hexagonal La$_2$O$_3$, N–N defect pair (N$_{\mathrm{O}}$–N$_{\mathrm{O}}$), charge +1, spin 1/2, on the O site with 6 La at a mean 2.73 Å and the O site with 4 La at a mean 2.39 Å, about Cs symmetry, nucleus: La with 6 O at 2.33 to 2.73 Å and 1 N at 2.91 Å, 2.91 Å from the atom with the most spin, mean of 2 alike by PBEsol on HSE06 geometries (remark: this charge is never the stable one; the isotropic part lacks core polarization) => isotropic HFCC for lanthanum-139 0.92 MHz, b(¹³⁹La) (A∥ = a$_{iso}$ + 2b) 2.71 MHz
clean Cu(111), one impact of a neutral 50 eV Ar atom, θ$_i$ = 55° from the normal, impact parameters b$_1$ = 1.03 Å and b$_2$ = 1.82 Å (both top-layer Cu), T$_s$ = 0 K, at F$_{max}$ on the projectile by r2SCAN molecular dynamics (remark: one trajectory, not a mean) => force on the incident particle 54.8 eV/Å, d(projectile–nearest Cu) 1.44 Å, height of the topmost host atom minus that of the projectile -1.26 Å, projectile kinetic energy E$_k$ 33.94 eV
initially bare tetragonal SrTiO3(001), TiO2-ended, after replacing 5.0 O per nm² by 2 Br each, 1.21 nm² cell by r2SCAN+rVV10 (remark: a rebuilt layer, which a real surface needn't reach) => initial mean Bader charge on lifted surface Ti with 3 bonds to added Br 2.29 e, mean Bader charge after the modification, lifted surface Ti bonded to 3 Br of the added atoms 2.17 e, average pre-modification Ti–O bond distance over the unbroken backbonds of lifted surface Ti coordinated to 3 added Br 1.944 Å, mean intact Ti–O back-bond length after modification for a raised surface Ti atom bound to 3 added Br 1.804 Å
(Be, Sn) co-doped layered hexagonal AlN with 12.5% Be and 12.5% Sn on the cation sites, layers held flat, zero pressure, one Al$_{36}$Be$_6$Sn$_6$N$_{48}$ SQS by r2SCAN+rVV10 (remark: not checked against measurements) => energy referenced to the wurtzite polymorph 275.2 meV per formula unit
the gas-phase abstraction Pt(CH3)2(CO)2 + O → Pt(CH2)(CH3)(CO)2 + OH by ωB97X-D3(BJ) => partial atomic charge (Hirshfeld) on Pt in product 1 0.25 e, newly formed O–H bond distance in product 2 0.98 Å, second-product Mayer bond order for the newly created O–H bond 0.99, charge on the oxygen centre in the second product by Hirshfeld partitioning -0.17 e
H-covered Al$_{0.25}$Ga$_{0.75}$N(0001) with a 2×2 N-adatom reconstruction, reaction Mg(C5H5)2(g) + H* → MgC5H5* + C5H6(g) (exchange with a surface group; the molecule's C atom bonds to the surface group's H atom, and the rest of the molecule stays on the surface) at a surface N adatom, surface supercell of 1.04 nm² by RPBE//r2SCAN+rVV10 (remark: not checked against measurements; a higher saddle may lie on the way; one random arrangement of the alloy; the saddle covers only a later part of the step; the saddle covers only part of the step) => energy barrier of the reverse surface reaction, from adsorbed products 0.85 eV
the aqueous cleavage of the Si-N bond of SiF3-N(CH3)2 (a cluster model of SiCN) by water, 3 further explicit waters, in pure water, associative path by LC-ωPBE-D3(BJ)/SMD//B3LYP-D4 (remark: this method missed its lab check) => free energy of the product complex with respect to the isolated reactants at 25 °C -103.2 kJ mol⁻¹
amorphous Al$_2$O$_3$ on an amorphous SiO$_2$ substrate, Al atom (bonded to 4 O at 1.75 to 1.91 Å; 3.1 Å from the defect's centre; 1.8 Å into the amorphous Al2O3 from the interface) at an O vacancy with added 2 H (charge +4; 2.0 Å into the amorphous Al2O3 from the interface) in a stack by HSE06 ΔSCF (remark: atoms' shifts narrowly missed their lab check; one small model of the interface; includes a wider rearrangement of the stack; an unsure alignment; atoms move off their sites; the passivant doesn't stay bonded at the defect; the frozen core made Al's shifts 12% off in test molecules) => Al 2p binding energy shift with respect to the same atom without the defect 3.63 eV
Ti-alloyed polar Pca2₁ HfO$_2$ with Ti on 6.25% of cation sites, lattice-matched to the polar phase's (001) plane under +1% biaxial strain, own minimum-energy orientation, cation disorder from a single Hf$_{30}$Ti$_2$O$_{64}$ SQS by r2SCAN meta-GGA (remark: not checked against measurements) => energy above the polar Pca2_1 film -4.8 meV per formula unit
BCl3 adsorbed on AlN(10-10), with one NH2 on each top Al and one H on each top N, coverage 1.08 per nm², intact by r2SCAN+rVV10 => Bader net charge on the adsorbed molecule or its fragments -0.07 e, adsorption-induced change in vacuum level, ΔE$_{vac}$ 1.54 eV
hydroxylated monoclinic HfO2(-111), with 2.3 terminal OH and 2.3 bridging OH per nm², after adding 6.1 HF per nm², one impact of a neutral 25 eV Ar atom, normal incidence, aimed 0.1 Å from the highest Hf atom, on a line passing 1.56 Å from an H 0.9 Å above the top and 1.62 Å from an H 0.8 Å above the top, slab at 0 K by r2SCAN molecular dynamics (remark: the total energy wasn't well conserved; one trajectory, not a mean) => final kinetic energy of the remaining atoms after 435 fs 5.75 eV, final potential energy gain after 435 fs 11.11 eV, energy transferred to the surrounding solid, modelled by damping, over the full 435 fs trajectory 7.47 eV
clean c-TaN(100) with a distorted structure, Si atom (bonded to 2 H and 2 I, and to N of the surface) of intact adsorbed SiH2I2, coverage = 0.65/nm2 by r2SCAN ΔSCF on r2SCAN+rVV10 geometries (remark: not checked against measurements; the thin slab distorts; the surface is metastable, as it has a lower form; the slab is probably too thin, so it may be 0.4 eV off; at best metastable, as a reacted form is lower) => vacuum-referenced Si 2p3/2 binding-energy shift (work function of the adsorbate-free surface added) vs. gas-phase SiH$_2$I$_2$ (Si bonded to 2 H and 2 I) -2.91 eV, Si 2p3/2 initial-state CLS (vs. Si bonded to 2 H and 2 I in gas-phase SiH$_2$I$_2$, adsorbate-free surface work function added) -0.67 eV, final-state (screening) part of the Si 2p3/2 shift (relative to Si bonded to 2 H and 2 I in gaseous SiH2I2, after adding the adsorbate-free surface's work function) -2.24 eV
low-cristobalite SiO$_2$ (101) facet terminated by single silanols at 4.9/nm², W atom (in Cl3H2NW; bonded to N and 3 Cl, and to 2 O of the surface) of the adsorbed product of the step O-WCl4* + NH3 → O-WCl3(NH2)* + HCl (earlier: WCl5 binds at O-H and loses Cl as HCl), coverage = 0.61/nm2 by PBEsol ΔSCF on r2SCAN+rVV10 geometries (remark: not checked against measurements; the product may have lower forms; about the mean of a spin-split line; less sure for a transition metal in a compound) => tungsten 4f7/2 core-electron binding energy shift (ΔCEBE) from W bonded to 6 F in gaseous WF$_6$ -5.05 eV
bare Pd(111), surface Pd atom (bonded to 9 Pd, and to Si of the adsorbate; level with the adsorbate-free surface's top heavy atom) beside the adsorbed product of the step SiH4 → SiH3* + H*, coverage 0.95 per nm² by PBEsol ΔSCF on r2SCAN+rVV10 geometries (remark: its lab check passed, but had no case like this; the product may have lower forms) => Pd 3d5/2 core-level binding energy relative to E$_F$ (calibrated against one experimental peak) 335.67 eV, XPS chemical shift of Pd 3d5/2 from the substrate component 0.59 eV
clean Ir(111), band of the C-H stretch of CH3 bonded to C (the higher in wavenumber of 2 such; one mode per cell) at the reacting site after the step Pt(MeCp)Me3 → Pt(MeCp)Me2* + Me*, simulation cell of 1.0 nm² by rev-vdW-DF2 (remark: such values missed their lab check in r2SCAN+rVV10; other bonds also changed, which the equation doesn't show; the product may have lower forms) => harmonic vibrational frequency 2957 cm⁻¹
diamond-cubic Ge (Fd$\bar{3}$m, cubic), substitutional Ir atom, most stable geometry for each charge state by DD-r2SCAN => trace of the relaxation volume tensor for q = +1, E$_F$ at the VBM -2.8 Å3, relaxation volume in charge state +1 with the Fermi level at the conduction band minimum 5.0 Å3, formation energy shift per percent of tensile biaxial (001) strain, q = +1, at E$_F$ = E$_V$ 17 meV/%, ∂E$_{form}$/∂ε for [110] uniaxial loading with free lateral relaxation, tensile strain positive, charge +1, Fermi energy at the VBM 8 meV/%
tetragonal (P42/nmc) ZrO2 with Zn on 6.25% of the cation sites and Mo on 6.25% of the cation sites, stress-free, one quasi-random Zr28Zn2Mo2O64 cell by r2SCAN+rVV10 (remark: the tetragonal cell is distorted, and is tetragonal only on average; the cell is held, and may deform if free) => effective polar phonon wavenumber 236 cm⁻¹
amorphous In-Zn oxide (In:Zn = 1:2), H atom (neighbours In at 1.87 Å (which has 4 O), Zn at 1.93 Å (4 O); nearest O at 2.61 and 2.73 Å) at an O vacancy holding two H (charge 0; as two H on metals; the missing O was bonded to 2 In and 2 Zn; nearest metals In at 2.1 Å, Zn at 2.2 Å, Zn at 2.4 Å, In at 2.8 Å and Zn at 3.0 Å) by r2SCAN meta-GGA (remark: such values missed their lab check, which had only other elements; a learned potential made the glass; includes a lasting rearrangement of the glass) => nuclear quadrupole coupling constant C_Q of ²H 0.046 MHz, η$_Q$ 0.09
SiO$_2$/GaN(1$\bar{1}$00), O vacancy (charge 0; 1.4 Å into the amorphous SiO2 from the interface; nearest its centre are Si at 1.4 Å, Si at 1.4 Å and O at 2.2 Å) in a stack by PBEsol on HSE06 geometries (remark: atoms' shifts narrowly missed their lab check; one small model of the interface) => defect-induced O 1s core-level binding energy shift (initial-state approximation, single atom at 2.7 Å from the defect centre, 2nd highest in value of 3 groups there) -0.04 eV, defect-induced chemical shift of the oxygen 1s binding energy (initial state, one atom, highest value among 3 environments at 2.7 Å from the defect centre) 0.14 eV, defect-induced N 1s BE shift in the initial-state approximation (one atom, 2.8 Å from the defect center) -0.04 eV, defect-induced Si 2p BE shift in the initial-state approximation (one atom, 2.9 Å from the defect center) 0.08 eV, defect-induced Ga 2p BE shift in the initial-state approximation (one atom, 3.2 Å from the defect center) -0.06 eV, defect-induced O 1s BE shift in the initial-state approximation (one atom, 3.4 Å from the defect center) 0.00 eV
amorphous In-Ga-Zn-O (In:Ga:Zn = 1:2:1), Ga atom (bonded to 4 O; 3.77 Å from the defect) at an O vacancy (charge 0; the missing O was bonded to 2 In and 1 Ga; nearest metals Zn at 1.5 Å, Ga at 1.8 Å, In at 2.2 Å, In at 2.4 Å and In at 3.7 Å) by r2SCAN meta-GGA (remark: not checked against measurements; a learned potential made the glass; with the core hole its sign may differ) => Ga 1s binding energy shift in the initial-state approximation, relative to the Ga mean in the pristine film 0.16 eV, initial-state gallium 1s core-electron binding energy minus that of the same atom without the defect 0.11 eV
PdSi (Pnma), MnP-type structure, axes b < a < c, in shear on (001) along [010], other stresses relaxed by r2SCAN meta-GGA (remark: the structure may change to another form before the highest stress; past the first instability in r2SCAN) => lowest vibrational frequency of a small supercell strained 17.5% in shear (rigid translations removed, imaginary shown as negative) -0.24 THz, lowest vibrational frequency of a small supercell strained 21% in shear (rigid translations removed, imaginary shown as negative) -1.14 THz, lowest vibrational frequency of a small supercell strained 24.5% in shear (rigid translations removed, imaginary shown as negative) -1.70 THz
Pca2₁ Hf$_{0.25}$Zr$_{0.75}$O$_2$ with 12.5% Sc on cation sites, compensated by vacancies on 3.12% of O sites, zero pressure, one Zr$_{21}$Hf$_7$Sc$_4$O$_{62}$ SQS by r2SCAN+rVV10 => crystal volume per cation-sublattice site 33.62 Å3, mean polar displacement of the anions from their fluorite sites 0.216 Å
fluorinated ($\bar{1}$11) surface of monoclinic ZrO$_2$ with 18.0 F atoms per nm², ligand transfer F* + TiCl4 → Cl* + TiFCl3, which hands Cl to a top Zr atom (originally bonded to 5 F and 3 O; already with 1 Cl in place of as many F), cell area 1.33 nm² by RPBE//r2SCAN+rVV10 (remark: not checked against measurements; the starting surface has a lower form; the surface is metastable, as it has a lower form) => ΔE$_{ads}$ before reaction (negative if bound) 0.35 eV, reaction energy before product desorption, relative to the separated reactants 1.64 eV
Si0.5Ge0.5(100)-(2×1), with one F on each dimer atom, etch step (*Ge)(*Si)GeF2 + HF(g) → (*Ge)GeF3 + *SiH (HF breaking the Ge-Si back bond; once the site has reacted with 1 F2), at the Ge that starts bonded to F at 1.72, F at 1.78, Si at 2.40 and Ge at 2.43 Å, whose 2.40 Å bond breaks, 1.22 nm² cell by transition-state theory on rev-vdW-DF2//r2SCAN+rVV10 (remark: r2SCAN+rVV10 missed its lab check on barriers; one random arrangement of the alloy) => log10 of the reaction rate per free site in s⁻¹ from the gas phase at 1 Torr and 25 °C -19.5, log10 of the reaction rate per free site in s⁻¹ from the gas phase at 1 Torr and 250 °C -10.0, log10 of the reaction rate per free site in s⁻¹ from the gas phase at 1 Torr and 600 °C -4.8, log10 of the rate constant in s⁻¹ for reaction from the adsorbed state at 25 °C -16.5, log10 of the rate constant in s⁻¹ for reaction from the adsorbed state at 250 °C -4.0, log10 of the rate constant in s⁻¹ for reaction from the adsorbed state at 600 °C 2.7